When the N(Se) defect in Ba6Te3SeS2 in C2/m (in the growth that favours it most) is calculated with r2SCAN+rVV10 with HSE06 band edges, the E_f(q = +1, EF = E_VBM) is 1.58 eV, the E_f(q = 0, EF = E_VBM) is 1.88 eV and the E_f(q = -1, EF = E_VBM) is 3.19 eV.